DFT results

[DFT-LDA] 5-layer stack of BN in Ab Ca Ac Cb Bc stacking, site letters run upward through the stack, cations lowercase and anions uppercase (remark: not checked against measurements): average electrostatic potential at the atoms of layer 2 relative to those of layer 1 (layers numbered from the bottom) = -129.0 mV, average electrostatic potential at the atoms of layer 3 relative to those of layer 2 (layers numbered from the bottom) = -0.1 mV, average electrostatic potential at the atoms of layer 4 relative to those of layer 3 (layers numbered from the bottom) = 143.1 mV, average electrostatic potential at the atoms of layer 5 relative to those of layer 4 (layers numbered from the bottom) = -12.9 mV